Crystal, Space group, Theory, Formation energy from the elements [eV/atom]
tetragonal Sc2GaC2, "I4/mmm, No. 139", PET-OMAD-S (machine-learned potential), -0.44
trigonal HgMg2S3, "P3m1, No. 156", DFT (LDA), -1.09
Ta2VNbC2, P3m1, DFT (r2SCAN), -0.63
cubic HfPdPb, "F-43m, No. 216", PET-OMAD-S (machine-learned potential), -0.47